Calculated properties

- V_As–H complex near the pseudomorphic In0.5Ga0.5As/InP(001) interface, 0.8 Å into the In0.5Ga0.5As from interface 1: HSE06 (remark: one site in one model; shallow levels aren't counted; its depth differs with its charge) q(EF = E_VBM), In0.5Ga0.5As 2 e, favored charge state under n-type-limit conditions, EF = EC of In0.5Ga0.5As 0.00 e
- near-interface H interstitial at Al2O3 on In0.5Ga0.5As(110), 0.1 Å into the amorphous Al2O3 from interface 2, the lower (110) face of In0.5Ga0.5As against Al2O3, bonded to 1 As at charge +1, bonded to 1 As at charge -1: TASK (remark: one site in one model; shallow levels aren't counted) q(EF = E_VBM), In0.5Ga0.5As 1 e, favored charge state under n-type-limit conditions, EF = EC of In0.5Ga0.5As -1 e